DFT results

Within r²SCAN+D3(BJ), C5H3BrN2O2 (P1) (at 4 gigapascals) is found to have an onset of strong absorption (10 per μm) of 2.273 eV, a reflectance at 589 nm of 21.04 %, a refractive index at 589 nm of 2.692, an extinction coefficient at 589 nm of 0.082, a refractive index at 193 nm of 1.807 and an extinction coefficient at 193 nm of 0.653.